Compound  Space group  Functional  Result
La6GeP2Te3  No. 12  r2SCAN+rVV10  nearest-neighbour bond length d(La–P) 2.99 Å; nearest-neighbour bond length d(La–Ge) 3.04 Å; nearest-neighbour bond length d(La–Te) 3.26 Å
La2ZrIr4Ga3  No. 115  DFT (r2SCAN)  mean Bader charge on lanthanum atoms 1.62 e; mean Bader charge on zirconium atoms 1.57 e; mean Bader charge on iridium atoms -1.42 e; mean Bader charge on gallium atoms 0.29 e
La2MgIr3Sb4  No. 115  DFT (r2SCAN)  reflectance at 450 nm 42 %; reflectance at 550 nm 40 %; reflectance at 633 nm 42 %; reflectance at 650 nm 42 %
LiSr2NTe  P4/mmm  DFT (r2SCAN)  CBM effective mass 0.29 mₑ
MnAl2I2Br6  C2/m  r2SCAN+U+rVV10  CBM effective mass 40.00 mₑ
YFe2Si3  No. 63  r2SCAN with spin–orbit coupling  magnetic anisotropy energy density 0.093 MJ/m³; magnetic anisotropy energy (MAE) 0.025 meV per magnetic atom
Y2Pd2Pt4Si  I4/mmm  DFT (r2SCAN)  unscreened Drude plasma frequency ħω_p 3.93 eV; minimum unscreened ħω_p over polarizations 3.59 eV; lowest-energy plasmon 11.20 eV; Q_LSP (−ε′/ε″) at 633 nm 0.08; percentage of solar radiation absorbed by an opaque slab 41 %; visible transmittance T_vis at a film thickness of 10 nm 22 %
LiGaCl4  P21/c  r2SCAN shifted to the HSE06 gap  direct-transition absorption onset at α = 1 × 10⁴ cm⁻¹ 6.10 eV; calculated absorption onset relative to the band gap 0.05 eV; direct-transition absorption onset at α = 10 × 10⁴ cm⁻¹ 6.56 eV; α_dir(589 nm) 0.00 per μm; theoretical maximum power conversion efficiency of a 0.5 μm thick solar cell from direct absorption 0.0 %
Pt2ZnAl3  No. 26  DFT (r2SCAN)  L* 73; CIELAB a* (+ red, − green) 3; b* coordinate in CIELAB colour space -3; CIE 1976 a,b chroma 5
K3Al2H9  No. 194  DFT (r2SCAN)  atomic volume 14.0 Å3/atom
Pd4GeAs  No. 62  DFT (r2SCAN)  nearest-neighbour bond length d(Pd–As) 2.43 Å; nearest-neighbour bond length d(Pd–Ge) 2.52 Å
TiTaNbRh  F-43m  DFT (r2SCAN)  real part of the dielectric function at 633 nm -9.7; ε2 at 633 nm 46
Zr2CoRh  No. 11  DFT (r2SCAN)  ρ × λ (worst axis) 32.9 ×10⁻¹⁶ Ω m²
Tl3Sc2UTe6  C2/m  r2SCAN+rVV10  separation of the two highest valence bands in the VBM spin channel 0.00 eV
Ba3Au2  No. 148  DFT (r2SCAN)  plasma frequency ωp 1.65 eV; rms Fermi velocity ⟨v_F²⟩^(1/2) 2.25 ×10⁵ m/s; resistivity–mean free path product (ρλ) 43.6 ×10⁻¹⁶ Ω m²; lowest free-carrier plasma energy 1.64 eV; maximum plasma energy ħω_p 1.66 eV; ρλ along the most favorable axis 42.5 ×10⁻¹⁶ Ω m²
BaPdSn  No. 14  DFT (r2SCAN)  energy width ΔE of the hyperbolic window 0.00 eV; ⟨ε2^inter⟩ (800–2500 nm) 29
SrZrWO6  No. 163  hybrid DFT (HSE06)  calculated electronic band gap 5.07 eV
TlCaCrF6  Imma  r2SCAN+U  electric field gradient Vzz at Cr 5.16 ×10²¹ V/m²; EFG asymmetry parameter η at the Cr site 0.01; absolute value of eQV_zz/h at the chromium nucleus 18.7 MHz; highest-frequency Cr NQR line 9.36 MHz
Ga2S3  R-3m  r2SCAN+rVV10  CBM effective mass 0.26 mₑ
Hf2Te3S  No. 12  r2SCAN+rVV10  nearest-neighbour bond length d(Hf–S) 2.53 Å; nearest-neighbour bond length d(Hf–Te) 2.85 Å
3R-AgNiO2  No. 166  r2SCAN+U  net spin moment 0.25 μ_B/atom
Hg3TeS2F6  No. 164  r2SCAN+rVV10  average Bader volume of Hg 27.8 Å^3; average Bader volume of Te 13.0 Å^3; average Bader volume of S 25.7 Å^3; average Bader volume of F 15.8 Å^3
CuAg2Au6  No. 12  DFT (r2SCAN)  plasma frequency ωp 7.61 eV; rms Fermi velocity ⟨v_F²⟩^(1/2) 11.9 ×10⁵ m/s; resistivity–mean free path product (ρλ) 10.4 ×10⁻¹⁶ Ω m²; lowest free-carrier plasma energy 6.79 eV; maximum plasma energy ħω_p 8.03 eV; ρλ along the most favorable axis 9.41 ×10⁻¹⁶ Ω m²
LaPd2Al4Si  P4/nmm  DFT (r2SCAN)  average Bader volume of La 21.6 Å^3; average Bader volume of Pd 31.2 Å^3; average Bader volume of Al 9.2 Å^3; average Bader volume of Si 27.4 Å^3